First-principles data

Task: estimate the transition-state theory on RPBE with r²SCAN+rVV10's prefactor result for a lone Ru adatom on stepped Cu(111) at the B step (triangular microfacet) (remark: the same calculation in r2SCAN+rVV10 missed its lab check on barriers; the adatom is metastable, as it's lower once it enters or rearranges the surface; only a scale, as the barrier is under 3 kT).
Answer: hop frequency per pathway on the terrace at 25 °C 4.4e+11 s⁻¹, hop frequency per pathway on the terrace at 100 °C 5.6e+11 s⁻¹, hop frequency per pathway on the terrace at 250 °C 7.2e+11 s⁻¹ and hop frequency per pathway on the terrace at 400 °C 8.3e+11 s⁻¹

Q: What does transition-state theory on PBEsol give for a lone rhodium adatom at a B step on Rh(111) whose edge has tantalum in every second site (remark: the same calculation in r2SCAN+rVV10 missed its lab check on barriers; the added element's arrangement is assumed)?
A: The hop frequency per pathway on the terrace at 25 °C is 2.8e+08 s⁻¹, the hop frequency per pathway on the terrace at 100 °C is 1.7e+09 s⁻¹, the hop frequency per pathway on the terrace at 250 °C is 1.4e+10 s⁻¹ and the hop frequency per pathway on the terrace at 400 °C is 4.3e+10 s⁻¹.